First-principles data

At the DFT (r2SCAN) level, Ba on Hf's site next to interstitial H in monoclinic HfO2 (P21/c) (charge -1) (remark: such values missed their lab check, which had only other elements) shows an initial-state Hf 4f core-level binding energy shift relative to the pristine crystal for an atom 2.6 Å from the defect center of -0.19 eV, an initial-state Hf 4f core-level binding energy shift relative to the pristine crystal for an atom 2.9 Å from the defect center of 0.01 eV, an initial-state Hf 4f core-level binding energy shift relative to the pristine crystal for an atom 3.2 Å from the defect center of -0.25 eV and an initial-state Hf 4f core-level binding energy shift relative to the pristine crystal for an atom 4.1 Å from the defect center of -0.22 eV.